Computed values

gaseous [ZnBr2]2, name: zinc dibromide dimer by binary-encounter-Bethe (BEB) theory on Hartree-Fock orbitals with an ωB97M-V threshold (remark: not checked against measurements) => Maxwell-averaged electron ionisation rate coefficient ⟨σv⟩ at T_e = 2 eV 4.6e-16 m³/s, Maxwell-averaged electron ionisation rate coefficient ⟨σv⟩ at T_e = 3 eV 4.2e-15 m³/s, Maxwell-averaged electron ionisation rate coefficient ⟨σv⟩ at T_e = 5 eV 2.8e-14 m³/s, Maxwell-averaged electron ionisation rate coefficient ⟨σv⟩ at T_e = 10 eV 1.4e-13 m³/s
gaseous Ni(CO), name: carbonylnickel by binary-encounter-Bethe (BEB) theory on Hartree-Fock orbitals with an ωB97M-V threshold (remark: not checked against measurements; its ionization threshold is unsure; Hartree-Fock's electronic state may differ from DFT's) => Maxwell-averaged electron ionisation rate coefficient ⟨σv⟩ at T_e = 2 eV 2.8e-16 m³/s, Maxwell-averaged electron ionisation rate coefficient ⟨σv⟩ at T_e = 3 eV 1.6e-15 m³/s, Maxwell-averaged electron ionisation rate coefficient ⟨σv⟩ at T_e = 5 eV 8.6e-15 m³/s, Maxwell-averaged electron ionisation rate coefficient ⟨σv⟩ at T_e = 10 eV 4.1e-14 m³/s
gaseous AuCl(C2H4), name: chloro(ethylene)gold by binary-encounter-Bethe (BEB) theory on Hartree-Fock orbitals with an ωB97M-V threshold (remark: not checked against measurements; Hartree-Fock's electronic state may differ from DFT's) => Maxwell-averaged electron ionisation rate coefficient ⟨σv⟩ at T_e = 2 eV 4.2e-16 m³/s, Maxwell-averaged electron ionisation rate coefficient ⟨σv⟩ at T_e = 3 eV 3.2e-15 m³/s, Maxwell-averaged electron ionisation rate coefficient ⟨σv⟩ at T_e = 5 eV 2e-14 m³/s, Maxwell-averaged electron ionisation rate coefficient ⟨σv⟩ at T_e = 10 eV 1e-13 m³/s
gaseous tBuSH, name: tert-butanethiol by binary-encounter-Bethe (BEB) theory on Hartree-Fock orbitals with an ωB97M-V threshold (remark: not checked against measurements) => Maxwell-averaged electron ionisation rate coefficient ⟨σv⟩ at T_e = 2 eV 3.8e-16 m³/s, Maxwell-averaged electron ionisation rate coefficient ⟨σv⟩ at T_e = 3 eV 2.9e-15 m³/s, Maxwell-averaged electron ionisation rate coefficient ⟨σv⟩ at T_e = 5 eV 1.9e-14 m³/s, Maxwell-averaged electron ionisation rate coefficient ⟨σv⟩ at T_e = 10 eV 9.9e-14 m³/s
gaseous BCl2(SMe), name: dichloro(methanethiolato)borane by binary-encounter-Bethe (BEB) theory on Hartree-Fock orbitals with an ωB97M-V threshold (remark: not checked against measurements) => Maxwell-averaged electron ionisation rate coefficient ⟨σv⟩ at T_e = 2 eV 2.7e-16 m³/s, Maxwell-averaged electron ionisation rate coefficient ⟨σv⟩ at T_e = 3 eV 2.5e-15 m³/s, Maxwell-averaged electron ionisation rate coefficient ⟨σv⟩ at T_e = 5 eV 1.7e-14 m³/s, Maxwell-averaged electron ionisation rate coefficient ⟨σv⟩ at T_e = 10 eV 9.4e-14 m³/s
gaseous Nb(O)H, name: hydridooxoniobium by binary-encounter-Bethe (BEB) theory on Hartree-Fock orbitals with an ωB97M-V threshold (remark: not checked against measurements; Hartree-Fock's electronic state may differ from DFT's) => Maxwell-averaged electron ionisation rate coefficient ⟨σv⟩ at T_e = 2 eV 4.6e-16 m³/s, Maxwell-averaged electron ionisation rate coefficient ⟨σv⟩ at T_e = 3 eV 2.7e-15 m³/s, Maxwell-averaged electron ionisation rate coefficient ⟨σv⟩ at T_e = 5 eV 1.4e-14 m³/s, Maxwell-averaged electron ionisation rate coefficient ⟨σv⟩ at T_e = 10 eV 5.8e-14 m³/s
gaseous Hf(OEt)4, name: tetraethoxohafnium by binary-encounter-Bethe (BEB) theory on Hartree-Fock orbitals with an ωB97M-V threshold (remark: not checked against measurements; Hartree-Fock's electronic state may differ from DFT's) => Maxwell-averaged electron ionisation rate coefficient ⟨σv⟩ at T_e = 2 eV 4.9e-16 m³/s, Maxwell-averaged electron ionisation rate coefficient ⟨σv⟩ at T_e = 3 eV 4.4e-15 m³/s, Maxwell-averaged electron ionisation rate coefficient ⟨σv⟩ at T_e = 5 eV 3.2e-14 m³/s, Maxwell-averaged electron ionisation rate coefficient ⟨σv⟩ at T_e = 10 eV 1.9e-13 m³/s
gaseous BHEt, name: ethylhydridoboron by binary-encounter-Bethe (BEB) theory on Hartree-Fock orbitals with an ωB97M-V threshold (remark: not checked against measurements) => Maxwell-averaged electron ionisation rate coefficient ⟨σv⟩ at T_e = 2 eV 3.7e-16 m³/s, Maxwell-averaged electron ionisation rate coefficient ⟨σv⟩ at T_e = 3 eV 2.2e-15 m³/s, Maxwell-averaged electron ionisation rate coefficient ⟨σv⟩ at T_e = 5 eV 1.2e-14 m³/s, Maxwell-averaged electron ionisation rate coefficient ⟨σv⟩ at T_e = 10 eV 5.8e-14 m³/s
gaseous HfClBr3, name: tribromochlorohafnium by binary-encounter-Bethe (BEB) theory on Hartree-Fock orbitals with an ωB97M-V threshold (remark: not checked against measurements; Hartree-Fock's electronic state may differ from DFT's) => Maxwell-averaged electron ionisation rate coefficient ⟨σv⟩ at T_e = 2 eV 3.2e-16 m³/s, Maxwell-averaged electron ionisation rate coefficient ⟨σv⟩ at T_e = 3 eV 3.3e-15 m³/s, Maxwell-averaged electron ionisation rate coefficient ⟨σv⟩ at T_e = 5 eV 2.4e-14 m³/s, Maxwell-averaged electron ionisation rate coefficient ⟨σv⟩ at T_e = 10 eV 1.3e-13 m³/s
gaseous InMe(OH), name: hydroxo(methyl)indium by binary-encounter-Bethe (BEB) theory on Hartree-Fock orbitals with an ωB97M-V threshold (remark: not checked against measurements) => Maxwell-averaged electron ionisation rate coefficient ⟨σv⟩ at T_e = 2 eV 4.4e-16 m³/s, Maxwell-averaged electron ionisation rate coefficient ⟨σv⟩ at T_e = 3 eV 2.6e-15 m³/s, Maxwell-averaged electron ionisation rate coefficient ⟨σv⟩ at T_e = 5 eV 1.4e-14 m³/s, Maxwell-averaged electron ionisation rate coefficient ⟨σv⟩ at T_e = 10 eV 6.3e-14 m³/s
gaseous NbEtCl4, name: tetrachloro(ethyl)niobium by binary-encounter-Bethe (BEB) theory on Hartree-Fock orbitals with an ωB97M-V threshold (remark: not checked against measurements; Hartree-Fock's electronic state may differ from DFT's) => Maxwell-averaged electron ionisation rate coefficient ⟨σv⟩ at T_e = 2 eV 2.9e-16 m³/s, Maxwell-averaged electron ionisation rate coefficient ⟨σv⟩ at T_e = 3 eV 3e-15 m³/s, Maxwell-averaged electron ionisation rate coefficient ⟨σv⟩ at T_e = 5 eV 2.4e-14 m³/s, Maxwell-averaged electron ionisation rate coefficient ⟨σv⟩ at T_e = 10 eV 1.4e-13 m³/s
gaseous GeCl2(PMe3), name: dichloro(trimethylphosphine)germanium by binary-encounter-Bethe (BEB) theory on Hartree-Fock orbitals with an ωB97M-V threshold (remark: not checked against measurements) => Maxwell-averaged electron ionisation rate coefficient ⟨σv⟩ at T_e = 2 eV 7.7e-16 m³/s, Maxwell-averaged electron ionisation rate coefficient ⟨σv⟩ at T_e = 3 eV 5.5e-15 m³/s, Maxwell-averaged electron ionisation rate coefficient ⟨σv⟩ at T_e = 5 eV 3.3e-14 m³/s, Maxwell-averaged electron ionisation rate coefficient ⟨σv⟩ at T_e = 10 eV 1.6e-13 m³/s
gaseous Ti(NMe2)(OH)3, name: (dimethylamido)trihydroxotitanium by binary-encounter-Bethe (BEB) theory on Hartree-Fock orbitals with an ωB97M-V threshold (remark: not checked against measurements; Hartree-Fock's electronic state may differ from DFT's) => Maxwell-averaged electron ionisation rate coefficient ⟨σv⟩ at T_e = 2 eV 3.6e-16 m³/s, Maxwell-averaged electron ionisation rate coefficient ⟨σv⟩ at T_e = 3 eV 2.6e-15 m³/s, Maxwell-averaged electron ionisation rate coefficient ⟨σv⟩ at T_e = 5 eV 1.7e-14 m³/s, Maxwell-averaged electron ionisation rate coefficient ⟨σv⟩ at T_e = 10 eV 9.6e-14 m³/s
gaseous CH2FCF2, name: 1,1,2-trifluoroethyl radical by binary-encounter-Bethe (BEB) theory on Hartree-Fock orbitals with an ωB97M-V threshold (remark: not checked against measurements) => Maxwell-averaged electron ionisation rate coefficient ⟨σv⟩ at T_e = 2 eV 5.1e-17 m³/s, Maxwell-averaged electron ionisation rate coefficient ⟨σv⟩ at T_e = 3 eV 4.4e-16 m³/s, Maxwell-averaged electron ionisation rate coefficient ⟨σv⟩ at T_e = 5 eV 3.6e-15 m³/s, Maxwell-averaged electron ionisation rate coefficient ⟨σv⟩ at T_e = 10 eV 2.7e-14 m³/s
gaseous TaCl5(py), name: pentachloro(pyridine)tantalum by binary-encounter-Bethe (BEB) theory on Hartree-Fock orbitals with an ωB97M-V threshold (remark: not checked against measurements; Hartree-Fock's electronic state may differ from DFT's) => Maxwell-averaged electron ionisation rate coefficient ⟨σv⟩ at T_e = 2 eV 4.4e-16 m³/s, Maxwell-averaged electron ionisation rate coefficient ⟨σv⟩ at T_e = 3 eV 4.5e-15 m³/s, Maxwell-averaged electron ionisation rate coefficient ⟨σv⟩ at T_e = 5 eV 3.4e-14 m³/s, Maxwell-averaged electron ionisation rate coefficient ⟨σv⟩ at T_e = 10 eV 1.9e-13 m³/s
gaseous PdCp(allyl), name: (allyl)(cyclopentadienyl)palladium by binary-encounter-Bethe (BEB) theory on Hartree-Fock orbitals with an ωB97M-V threshold (remark: not checked against measurements; Hartree-Fock's electronic state may differ from DFT's) => Maxwell-averaged electron ionisation rate coefficient ⟨σv⟩ at T_e = 2 eV 1.4e-15 m³/s, Maxwell-averaged electron ionisation rate coefficient ⟨σv⟩ at T_e = 3 eV 7.6e-15 m³/s, Maxwell-averaged electron ionisation rate coefficient ⟨σv⟩ at T_e = 5 eV 3.8e-14 m³/s, Maxwell-averaged electron ionisation rate coefficient ⟨σv⟩ at T_e = 10 eV 1.7e-13 m³/s
gaseous Mo(CO)(PMe3), name: carbonyl(trimethylphosphine)molybdenum by binary-encounter-Bethe (BEB) theory on Hartree-Fock orbitals with an ωB97M-V threshold (remark: not checked against measurements; Hartree-Fock's electronic state may differ from DFT's) => Maxwell-averaged electron ionisation rate coefficient ⟨σv⟩ at T_e = 2 eV 2.1e-15 m³/s, Maxwell-averaged electron ionisation rate coefficient ⟨σv⟩ at T_e = 3 eV 9.8e-15 m³/s, Maxwell-averaged electron ionisation rate coefficient ⟨σv⟩ at T_e = 5 eV 4.3e-14 m³/s, Maxwell-averaged electron ionisation rate coefficient ⟨σv⟩ at T_e = 10 eV 1.8e-13 m³/s
gaseous MoHF2, name: difluorohydridomolybdenum by binary-encounter-Bethe (BEB) theory on Hartree-Fock orbitals with an ωB97M-V threshold (remark: not checked against measurements; Hartree-Fock's electronic state may differ from DFT's) => Maxwell-averaged electron ionisation rate coefficient ⟨σv⟩ at T_e = 2 eV 1.2e-16 m³/s, Maxwell-averaged electron ionisation rate coefficient ⟨σv⟩ at T_e = 3 eV 9.5e-16 m³/s, Maxwell-averaged electron ionisation rate coefficient ⟨σv⟩ at T_e = 5 eV 6.5e-15 m³/s, Maxwell-averaged electron ionisation rate coefficient ⟨σv⟩ at T_e = 10 eV 3.7e-14 m³/s
gaseous TeBr4, name: tellurium tetrabromide by binary-encounter-Bethe (BEB) theory on Hartree-Fock orbitals with an ωB97M-V threshold (remark: not checked against measurements) => Maxwell-averaged electron ionisation rate coefficient ⟨σv⟩ at T_e = 2 eV 6.2e-16 m³/s, Maxwell-averaged electron ionisation rate coefficient ⟨σv⟩ at T_e = 3 eV 5.2e-15 m³/s, Maxwell-averaged electron ionisation rate coefficient ⟨σv⟩ at T_e = 5 eV 3.3e-14 m³/s, Maxwell-averaged electron ionisation rate coefficient ⟨σv⟩ at T_e = 10 eV 1.6e-13 m³/s
gaseous SnMe3(SMe), name: (methanethiolato)trimethyltin by binary-encounter-Bethe (BEB) theory on Hartree-Fock orbitals with an ωB97M-V threshold (remark: not checked against measurements) => Maxwell-averaged electron ionisation rate coefficient ⟨σv⟩ at T_e = 2 eV 7.5e-16 m³/s, Maxwell-averaged electron ionisation rate coefficient ⟨σv⟩ at T_e = 3 eV 5.2e-15 m³/s, Maxwell-averaged electron ionisation rate coefficient ⟨σv⟩ at T_e = 5 eV 3e-14 m³/s, Maxwell-averaged electron ionisation rate coefficient ⟨σv⟩ at T_e = 10 eV 1.5e-13 m³/s
gaseous n-C3F7I, name: heptafluoro-1-iodopropane by binary-encounter-Bethe (BEB) theory on Hartree-Fock orbitals with an ωB97M-V threshold (remark: not checked against measurements) => Maxwell-averaged electron ionisation rate coefficient ⟨σv⟩ at T_e = 2 eV 2.8e-16 m³/s, Maxwell-averaged electron ionisation rate coefficient ⟨σv⟩ at T_e = 3 eV 2.2e-15 m³/s, Maxwell-averaged electron ionisation rate coefficient ⟨σv⟩ at T_e = 5 eV 1.4e-14 m³/s, Maxwell-averaged electron ionisation rate coefficient ⟨σv⟩ at T_e = 10 eV 7.7e-14 m³/s
gaseous PHMe2, name: dimethylphosphine by binary-encounter-Bethe (BEB) theory on Hartree-Fock orbitals with an ωB97M-V threshold (remark: not checked against measurements) => Maxwell-averaged electron ionisation rate coefficient ⟨σv⟩ at T_e = 2 eV 3.6e-16 m³/s, Maxwell-averaged electron ionisation rate coefficient ⟨σv⟩ at T_e = 3 eV 2.5e-15 m³/s, Maxwell-averaged electron ionisation rate coefficient ⟨σv⟩ at T_e = 5 eV 1.5e-14 m³/s, Maxwell-averaged electron ionisation rate coefficient ⟨σv⟩ at T_e = 10 eV 7.3e-14 m³/s
gaseous GaH(OtBu), name: (tert-butoxo)hydridogallium by binary-encounter-Bethe (BEB) theory on Hartree-Fock orbitals with an ωB97M-V threshold (remark: not checked against measurements) => Maxwell-averaged electron ionisation rate coefficient ⟨σv⟩ at T_e = 2 eV 4.3e-16 m³/s, Maxwell-averaged electron ionisation rate coefficient ⟨σv⟩ at T_e = 3 eV 3e-15 m³/s, Maxwell-averaged electron ionisation rate coefficient ⟨σv⟩ at T_e = 5 eV 1.9e-14 m³/s, Maxwell-averaged electron ionisation rate coefficient ⟨σv⟩ at T_e = 10 eV 9.9e-14 m³/s
gaseous Ru(chd)(CO), name: carbonyl(1,3-cyclohexadiene)ruthenium by binary-encounter-Bethe (BEB) theory on Hartree-Fock orbitals with an ωB97M-V threshold (remark: not checked against measurements; Hartree-Fock's electronic state may differ from DFT's) => Maxwell-averaged electron ionisation rate coefficient ⟨σv⟩ at T_e = 2 eV 1.1e-15 m³/s, Maxwell-averaged electron ionisation rate coefficient ⟨σv⟩ at T_e = 3 eV 6.6e-15 m³/s, Maxwell-averaged electron ionisation rate coefficient ⟨σv⟩ at T_e = 5 eV 3.5e-14 m³/s, Maxwell-averaged electron ionisation rate coefficient ⟨σv⟩ at T_e = 10 eV 1.6e-13 m³/s